an extra Sb atom in amorphous Si2N2O, charge +1, mean over cells' lowest sites
functional: r²SCAN
remark: a learned potential made the glass; the guest binds to a flaw of the glass in some cells
Bader charge of Sb: 1.03 e
net spin moment: 0 μB

gaseous Ru(OH)2, name: dihydroxoruthenium
functional: binary-encounter-Bethe (BEB) theory on Hartree-Fock orbitals with an ωB97M-V threshold
remark: not checked against measurements; Hartree-Fock's electronic state may differ from DFT's
total electron-impact ionization cross section at 70 eV: 8.28 Å²
total electron-impact ionization cross section at 100 eV: 8.42 Å²
total electron-impact ionization cross section at 200 eV: 7.20 Å²
total electron-impact ionization cross section at 500 eV: 4.50 Å²
total electron-impact ionization cross section at 1000 eV: 2.80 Å²

InGaZnO₄ (amorphous, quench rate = 3 K/ps), 13 O atoms (those within 4 Å of the defect) at an O vacancy holding one H (charge +1; as H on metal; the missing O was bonded to 3 In and 1 Zn; nearest metals Zn at 2.0 Å, In at 2.0 Å, In at 2.7 Å, In at 3.1 Å and Ga at 3.3 Å)
functional: r²SCAN
remark: not checked against measurements; a learned potential made the glass; without the cell's charged background, about 0.2 eV higher per unit of positive charge
mean initial-state O 1s binding-energy shift (relative to the same atoms without the defect): 0.04 eV

Al3Sc (Pm-3m), C trapped at a vacancy of Sc, C next to 4 Al and 1 Sc, including the vacancy's formation, C taken from diamond, removed Sc referred to the pure element
functional: r²SCAN
remark: not checked against measurements; a site further from the vacancy may bind it more
solution energy (without zero-point energy): 3.57 eV

the reaction Al(C2H5)(Cp)* → Al(C2H5)* + (Cp)* on Al-terminated γ-TiAl(110)
functional: optB88-vdW//rev-vdW-DF2
remark: this method puts whole depositions too far uphill
reaction energy (each species adsorbed separately): -0.23 eV

breithauptite (NiSb) (P63/mmc)
functional: HSE06
remark: not checked against measurements
ballistic conductance per area (across the (0001) plane): 0.753 ×10¹⁵ S/m²
ballistic conductance per area (across the (10-10) plane): 0.723 ×10¹⁵ S/m²
ballistic conductance per area (across the (11-20) plane): 0.735 ×10¹⁵ S/m²
ballistic conductance per area (across the (10-11) plane): 0.706 ×10¹⁵ S/m²
ballistic conductance per area (mean over all planes): 0.712 ×10¹⁵ S/m²

hydrogen interstitial defect in a-In-Ga-O, In/Ga = 1/2, 180-atom sample no. 7
functional: HISS
remark: a learned potential made the glass; the activation energy is too high, to judge by measurements
long-range migration barrier from the deepest site (charge +1): 1.50 eV

In in place of one Rh atom 1.8 Å below the Rh(100) surface
functional: r2SCAN+rVV10 on rescaled rev-vdW-DF2 geometries
remark: the same calculation in rev-vdW-DF2 missed its lab check on pure metals
substitution energy (In taken from gaseous InH3 minus 3/2 H2, Rh returned to solid Rh): -2.45 eV
segregation energy (from the like site 3.7 Å deep, negative if this site is favored): -0.07 eV

p(2×2)-O/Ir(111) (0.25 ML, fcc hollow), C atom (bonded to 3 H and Si; one of 3 alike) of intact adsorbed SiMe3(OMe), coverage 0.98 per nm²
functional: PBEsol ΔSCF on r2SCAN+rVV10 geometries
remark: its lab check passed, but had no case like this; a bond of the surface opens; the hole is probably overscreened in this small cell
core-level C 1s binding energy (from the Fermi level, calibrated to one measured line): 284.41 eV

unsupported 6-cation-layer HfO₂ (100) slab cleaved from the monoclinic P21/c phase, with 1 HF taken up on each face per 27 Å² cell
functional: HSE06 on r2SCAN+rVV10 geometries
remark: not checked against measurements
surface energy (mean of both faces, relative to the crystal and free HF at 0 K): 0.49 J/m2
energy relative to the bulk monoclinic (P21/c) phase and free HF at 0 K: 137.4 meV per cation
energy change from the bare film (per HF taken up, negative if favorable): -2.268 eV

clean Mo(110), surface Mo atom (bonded to 10 Mo, and to 2 C and Mg of the adsorbate; 0.2 Å above the adsorbate-free surface's top heavy atom; one of 2 alike) beside intact adsorbed MgCp2, coverage 0.89 per nm²
functional: PBEsol ΔSCF on r2SCAN+rVV10 geometries
remark: its lab check passed, but had no case like this; partly dissociated, with a bond stretched by over 18%
core-level Mo 3d5/2 binding energy (from the Fermi level, calibrated to one measured line): 227.77 eV
core-level Mo 3d5/2 binding-energy shift (relative to the substrate's own line): -0.13 eV

H-terminated Si(100)-(2×1) (one H per dimer atom), band of the rock of CH3 bonded to Si (the highest in wavenumber of 3 such; 3 modes per cell) at the reacting site after the step Si-H* + SiMe3(NMe2) → Si-SiMe3* + HNMe2, 1.2 nm² cell
functional: r2SCAN+rVV10
remark: the product may have lower forms
harmonic wavenumber (intensity-weighted mean): 844 cm-1
harmonic wavenumber with D in place of H: 709 cm-1

β-Ga2O3 (C2/m), W on Ga's site, charge +2, spin 1/2, on the Ga site with 6 O at a mean 2.00 Å, about Cs symmetry, nucleus: Ga with 4 O at 1.82 to 1.91 Å, 3.51 Å from the atom with the most spin, mean of 2 alike
functional: HSE06
remark: the isotropic part lacks core polarization
principal ⁶⁹Ga hyperfine value (smallest in size): 13.6 MHz
principal ⁶⁹Ga hyperfine value (middle in size): 13.7 MHz
principal ⁶⁹Ga hyperfine value (largest in size): 16.5 MHz

substitutional Ni at the Al site 4.1 Å below the Al/Co-terminated CoAl(110) surface
functional: rev-vdW-DF2
height of Ni above the clean surface's top atoms: -4.13 Å
displacement of Ni from the lattice site: 0.01 Å
distance from Ni to the nearest Co: 2.43 Å
distance from Ni to the nearest Al: 2.80 Å
Bader charge of Ni: -0.22 e
largest displacement of a host atom: 0.04 Å

CH3CH2CH3 adsorbed on Si-terminated C54-TiSi2(111)
functional: rev-vdW-DF2
zero-point energy change on adsorption: 0.01 eV
net Bader charge on the adsorbate: -0.05 e
work function change on adsorption (one adsorbate per 1.36 nm²): -0.07 eV
highest harmonic wavenumber of the adsorbate: 2993 cm-1

a-In-Zn-O (cation ratio In:Zn = 1:3), Zn atom (bonded to 4 O; 2.83 Å from the defect) at interstitial H (charge +1; as a hydroxyl; nearest metals Zn at 2.4 Å, Zn at 2.5 Å, Zn at 2.6 Å, In at 2.7 Å and Zn at 2.8 Å)
functional: r²SCAN
remark: not checked against measurements; a learned potential made the glass; includes a lasting rearrangement of the glass; without the cell's charged background, about 0.2 eV higher per unit of positive charge; with the core hole its sign may differ
initial-state Zn 1s binding-energy shift (relative to its element's mean in the defect-free film): 0.10 eV
initial-state Zn 1s binding-energy shift (relative to the same atom without the defect): 0.30 eV